At the r2SCAN+D3(BJ) level, K4ZnAsP [R3m] (remark: doubtful: it includes the strain energy of another functional's geometry) shows an enthalpy of mixing ΔH_mix from the R-3m end members K4ZnAs2 and K4ZnP2 of 0.797 meV/atom.